Simulation summary

r²SCAN with HSE06 band edges predicts that a Nb vacancy defect in monoclinic indium orthoniobate (C2/m) has an unpaired electron count at charge +3 of 2.
r²SCAN with HSE06 band edges gives Al replacing Ti in orthorhombic strontium titanium trioxide (Imma) (remark: By its imaginary polar vibration the perfect crystal would distort at 0 K, and these numbers are for the undistorted form) an unpaired electron count at charge 0 of 1 and an unpaired electron count at charge -1 of 0.00.
r²SCAN with HSE06 band edges predicts that an In vacancy defect in triclinic In4Sn3O12 (P1) (Wyckoff position 1a (0, 0, 0)) has an unpaired electron count at charge +3 of 2.
r²SCAN with HSE06 band edges gives Sb replacing Ge in cubic Mg6GeO8 (Fm-3m) an unpaired electron count at charge -1 of 0.00.
r²SCAN with HSE06 band edges gives an As vacancy defect in rhombohedral tribarium diarsenate (R-3m) an unpaired electron count at charge +3 of 4 and an unpaired electron count at charge 0 of 1.
r²SCAN with HSE06 band edges gives a vanadium vacancy defect in orthorhombic Ba2VN3 (Cmce) (remark: further charges may be stable) an unpaired electron count at charge -1 of 2.
r²SCAN with HSE06 band edges predicts that N replacing O in rhombohedral lanthanum aluminium oxide (R-3c) (remark: further charges may be stable) has an unpaired electron count at charge +2 of 1.
r²SCAN with HSE06 band edges gives interstitial N in GaAl3N4 (Pmn21) (remark: further charges may be stable) an unpaired electron count at charge +3 of 0.00.
r²SCAN with HSE06 band edges gives Ti replacing Ta in rhombohedral Li4Ta3NbO12 (R3) (Wyckoff position 3a (0, 0, 0.89)) an unpaired electron count at charge -1 of 0.00.
r²SCAN with HSE06 band edges gives Ti replacing Ta in rhombohedral Li4TaNb3O12 (R3) an unpaired electron count at charge +1 of 0.00.
r²SCAN+rVV10 with HSE06 band edges predicts that antisite In on the Se sublattice in orthorhombic SrIn2Se4 (Fddd) (Wyckoff position 32h (0.02, 0.25, 0.59)) has an unpaired electron count at charge +2 of 1.
r²SCAN with HSE06 band edges predicts that vanadium replacing Mg in orthorhombic Ca4MgSi2N6 (Fddd) has an unpaired electron count at charge +3 of 0.00.